Task: estimate the ωB97M-V//ωB97X-D3(BJ) result for gaseous Mo(EtCp)2H (name: bis(ethylcyclopentadienyl)hydridomolybdenum).
Answer: Mo 4d contribution to the hole orbital after ionisation without geometry relaxation 76 %, C 2p contribution to the hole orbital after ionisation without geometry relaxation 22 % and root-mean-square radius of the orbital emptied on vertical ionisation 1.6 angstrom

Task: estimate the GGA-PBEsol result for migration of the Ni(Ti)–V(Ti) pair in C54-TiSi2 (path: the lowest for long-range travel along one line) (remark: a rival form or path lies close; not checked against measurements).
Answer: energy barrier to migration with the cell volume changed hydrostatically by -1.5% 4.077 eV, energy barrier to migration with the cell volume changed hydrostatically by +1.5% 3.804 eV, migration energy at -2% biaxial strain in the (001) plane 4.191 eV, migration energy at +2% biaxial strain in the (001) plane 3.562 eV, activation energy for migration with uniaxial stress along [100] giving -1% strain 3.974 eV and activation energy for migration with uniaxial stress along [100] giving +1% strain 3.900 eV

Q: What does ωB97M-V//ωB97X-D3(BJ) give for the fragmentation pathway [NbFCl2]⁺ → NbFCl + [Cl]⁺ (gas phase) (remark: not checked against measurements)?
A: The D(0 K) is 9.15 eV.

Q: What does HSE give for O interstitial in amorphous In-Ga-O (In:Ga = 3:1) (at a site where it rests at charge 0 as a peroxide ion, with O bonded to Ga at 1.95 Å, In at 2.22 Å, and O bonded to Ga at 1.93 Å, In at 2.33 Å, Fermi level at the conduction band minimum, against ½O2) (remark: a learned potential made the glass; not checked against measurements, and a related check on crystals missed; one site in one model)?
A: The formation energy in charge state 0 is 1.09 eV and the formation energy in charge state -2 is 0.16 eV.

Task: estimate the HSE result for Au(i) in bixbyite In2O3 [Ia-3, no. 206] (in the lowest form on its migration path) (remark: not checked against measurements).
Answer: relaxation volume of the defect with charge +1, electron chemical potential at the VBM 18.7 Å3 and V_rel (q = +1, EF = CBM) 24.7 Å3

Q: What does r²SCAN give for N-doped Ge (Fd-3m, 6.8×10²⁰ cm⁻³, 1.56 at.% substitutional N) (periodic array of neutral dopants, at the undoped r2SCAN lattice, no spin-orbit coupling, conduction band edge taken at L) (remark: not checked against measurements)?
A: The calculated VBM-referenced mean energy of the in-gap impurity band (IB) is 0.24 eV, the calculated energy of the in-gap impurity band bottom with respect to the valence band edge is -0.21 eV, the calculated energy above the VBM of the top of the impurity band in the bandgap is 0.41 eV, the electron occupancy of the impurity band in the bandgap is 50 %, the N site-projected character of the impurity band (IB) within the bandgap is 10 % and the weight on the first coordination shell of N of the impurity band (IB) within the bandgap is 27 %.

Q: What does rev-vdW-DF2 give for a bilayer of α-In2Se3 (fourfold side down) on α-In2Se3 (fourfold side up) in AcBbA BaAcB stacking (sites lettered from the bottom, anions in capitals) (remark: not checked against measurements; sensitive to the choice of valence shells)?
A: The interlayer spacing d (between the facing atomic planes) is 3.091 angstrom.

Q: What does RPBE//r2SCAN+rVV10 give for the etch step (*O)SiF3 + COF2(g) → *OCOF + SiF4(g) (COF2 breaking the last Si-O back bond; once the site has reacted with 1 HF) on non-crystalline SiO2 bearing 4.1 fluorine atoms per nm² (at the Si that starts bonded to F at 1.56, F at 1.57, F at 1.57 and O at 1.61 Å, whose 1.61 Å bond breaks, 1.45 nm² cell) (remark: not checked against measurements; one patch of a glass that a learned potential made; one site of one small amorphous model; the surface is metastable, as it has a lower form)?
A: The adsorption energy ΔE_ads of the unreacted species (more negative = more strongly bound) is 0.13 eV, the net energy change from isolated reactants to isolated products is -0.50 eV, the energy of reaction for the most favourable site examined, with reactants and products at infinite separation is -0.36 eV, the relative energy of the adsorbed product state (separated reactants = 0) is -0.32 eV and the desorption energy of the gas-phase product is -0.17 eV.

Q: What does r²SCAN give for V_O with added H near the a-HfO2/a-InGa3Zn2O8 interface (0.1 Å into the amorphous HfO2 from interface 2) (remark: one site in one model; the defect moves or rebonds away from this site; a lower structure may be missing; the passivant doesn't stay bonded at the defect; a nearby site is lower; a lower state of another sort isn't counted; not checked against measurements)?
A: The hydrogen binding energy with respect to interstitial H 3.8 Å into amorphous HfO2 (positive = bound), Fermi level at the valence-band maximum of amorphous InGa3Zn2O8 is -1.11 eV, the Eb (positive if bound) vs. interstitial H 3.8 Å into amorphous HfO2, EF at mid-gap of amorphous InGa3Zn2O8 is -1.11 eV and the H binding energy relative to interstitial H 3.8 Å into a-HfO2, positive if bound, EF at the CBM of a-InGa3Zn2O8 is -1.11 eV.

Task: estimate the r2SCAN+rVV10 on rescaled r2SCAN geometries result for the F–vacancy complex in Ir [Fm-3m, no. 225] (F next to 9 Ir) (remark: not checked against measurements).
Answer: Eb of interstitial F to the vacancy (no ZPE, Eb > 0 for attraction) 4.13 eV and trapping energy of interstitial fluorine at the vacancy (positive if trapping is favourable, including r2SCAN zero-point energy) 4.18 eV

Q: What does HSE06 on r2SCAN geometries give for an O atom (bonded to 1 In, 2 Ga and 1 Zn at 1.91 to 2.24 Å) in amorphous In-Ga-Zn oxide (In:Ga:Zn = 1:2:1) (defect-free, quenched sample 3) (remark: such values missed their lab check; a learned potential made the glass)?
A: The ¹⁷O quadrupole coupling constant (C_Q) is -2.95 MHz.

Q: What does HSE06-D3(BJ)//r2SCAN+rVV10 give for the etch step (*Si)2SiF2 + F2(g) → (*Si)SiF3 + *SiF (F2 breaking the Si-Si back bond; once the site has reacted with 1 F2) on Si(111) whose top-layer Si atoms each carry one F (1.15 nm² cell) (remark: not checked against measurements; a ligand bridges two atoms, which the equation doesn't show; an adsorbed atom starts beneath the surface; other bonds change too)?
A: The energy of reaction, separated reactants to product is -6.01 eV.